Calculated properties

With rev-vdW-DF2//r²SCAN+rVV10, we obtain for an inhibitor layer of (diethylamino)trimethylsilane (bound by SiMe3(NEt2) + H* → SiC3H9* + C4H11N) on a-SiO2 (4.1 OH/nm²) (1.45 nm² of surface per supercell) (remark: r2SCAN+rVV10 missed its lab check on layers' densities and losses; one patch of a glass that a learned potential made; the slab has a lower form) a saturation coverage (until sites run out or further molecules gain over 0.5 eV less than the first) of 2.8 molecules per nm².